{"formula": "m-ZrO2", "case": "substitutional C impurity at the O site complexed with a substitutional Ge impurity at the Zr site (C_O–Ge_Zr)", "xc": "r2SCAN", "remark": "the host may rearrange around C_O–Ge_Zr(+6); C_O–Ge_Zr(+6) may not be converged; C_O(+6) may not be converged", "binding energy of the complex (positive if bound) for (C_O-Ge_Zr) (q = +6) formed from C_O (q = +6) + Ge_Zr (q = 0) [eV]": 0.86}
{"formula": "ferroelectric orthorhombic HfO2", "case": "substitutional Ta impurity at the Hf site complexed with interstitial H (Ta_Hf–H_i)", "xc": "HSE06", "remark": "some electrons of Ta_Hf–H_i(-6) may be the host's own; Ta_Hf–H_i(-6) may not be converged; some electrons of Ta_Hf(-5) may be the host's own; Ta_Hf(-5) may not be converged", "binding energy of the complex (positive if bound) for (Ta_Hf-H_i) (q = -6) formed from Ta_Hf (q = -5) + H_i (q = -1) [eV]": 0.08}
{"formula": "HfZrO4", "sg": "Pc", "case": "substitutional Al impurity at the Hf site complexed with a substitutional La impurity at the Hf site (Al_Hf–La_Hf), ordered alloy", "xc": "PBE0", "remark": "the host may rearrange around Al_Hf–La_Hf(+2); the host may rearrange around Al_Hf(+1); the host may rearrange around La_Hf(+1)", "binding energy of the complex (positive if bound) for (Al_Hf-La_Hf) (q = +2) formed from Al_Hf (q = +1) + La_Hf (q = +1) [eV]": 1.36}
{"formula": "wurtzite AlN", "case": "substitutional S impurity at the N site complexed with a substitutional Zr impurity at the Al site (S_N–Zr_Al)", "xc": "HSE06", "binding energy of the complex (positive if bound) for p-type limit, EF = Ev [eV]": -0.74, "binding energy of the complex (positive if bound) for EF = Ev + Eg/2 [eV]": -0.74, "binding energy of the complex (positive if bound) for n-type limit, EF = Ec [eV]": 1.02, "binding energy of the complex (positive if bound) for neutral defects [eV]": 1.31}
{"formula": "4H-SiC", "sg": "P6_3mc", "case": "substitutional Ge impurity at the Si site complexed with a C vacancy (Ge_Si–V_C)", "xc": "HSE06", "binding energy of the complex (positive if bound) for p-type limit, EF = Ev [eV]": 0.49, "binding energy of the complex (positive if bound) for EF = Ev + Eg/2 [eV]": 0.49, "binding energy of the complex (positive if bound) for n-type limit, EF = Ec [eV]": 0.62, "binding energy of the complex (positive if bound) for neutral defects [eV]": 0.55}
{"formula": "bixbyite In2O3", "case": "substitutional Ti impurity at the In site complexed with an In vacancy (Ti_In–V_In)", "xc": "HSE06", "remark": "the host may rearrange around Ti_In–v_In(+2); v_In(+2) can rearrange into a lower defect; the host may rearrange around v_In(+2)", "binding energy of the complex (positive if bound) for Fermi level at the host's own trapped hole's level [eV]": -0.17}
{"formula": "rutile SnO2", "sg": "P42/mnm", "case": "Ga on Sn's site next to Nb on Sn's site", "xc": "PBE0", "binding energy of the complex (positive if bound) for (Ga_Sn-Nb_Sn) (q = +1) formed from Ga_Sn (q = 0) + Nb_Sn (q = +1) [eV]": 0.23, "binding energy of the complex (positive if bound) for (Ga_Sn-Nb_Sn) (q = 0) formed from Ga_Sn (q = -1) + Nb_Sn (q = +1) [eV]": 0.57}
{"formula": "anatase TiO2", "case": "substitutional Nb impurity at the Ti site complexed with an O vacancy (Nb_Ti–V_O)", "xc": "HSE06", "binding energy of the complex (positive if bound) for (Nb_Ti-V_O) (q = +3) formed from Nb_Ti (q = +1) + V_O (q = +2) [eV]": -0.45}
{"formula": "monoclinic Ga2O3", "case": "substitutional N impurity at the O site complexed with a substitutional Si impurity at the Ga site (N_O–Si_Ga)", "xc": "PBE0", "binding energy of the complex (positive if bound) for (N_O-Si_Ga) (q = +2) formed from N_O (q = +1) + Si_Ga (q = +1) [eV]": -0.76, "binding energy of the complex (positive if bound) for (N_O-Si_Ga) (q = +1) formed from N_O (q = 0) + Si_Ga (q = +1) [eV]": -0.10, "binding energy of the complex (positive if bound) for (N_O-Si_Ga) (q = 0) formed from N_O (q = -1) + Si_Ga (q = +1) [eV]": 0.47}
{"formula": "InGaZnO4", "sg": "P2/m", "case": "substitutional Mg impurity at the Zn site complexed with interstitial F (Mg_Zn–F_i), ordered alloy", "xc": "HSE06", "remark": "Mg_Zn–F_i can rearrange into a lower defect; F_i can rearrange into a lower defect", "binding energy of the complex (positive if bound) for p-type limit, EF = Ev [eV]": 0.28, "binding energy of the complex (positive if bound) for EF = Ev + Eg/2 [eV]": 0.32, "binding energy of the complex (positive if bound) for n-type limit, EF = Ec [eV]": 0.32, "binding energy of the complex (positive if bound) for neutral defects [eV]": 0.31}
{"formula": "A-La2O3", "case": "La vacancy complexed with interstitial H (V_La–H_i)", "xc": "HSE06", "remark": "the host may rearrange around v_La–H_i(0); the host may rearrange around v_La(-1)", "binding energy of the complex (positive if bound) for (V_La-H_i) (q = 0) formed from V_La (q = -1) + H_i (q = +1) [eV]": 1.18}
{"formula": "alpha-CaF2", "case": "substitutional Y impurity at the Ca site complexed with a substitutional Y impurity at the Ca site (Y_Ca–Y_Ca)", "xc": "r2SCAN", "binding energy of the complex (positive if bound) for (Y_Ca-Y_Ca) (q = +2) formed from Y_Ca (q = +1) + Y_Ca (q = +1) [eV]": -0.51}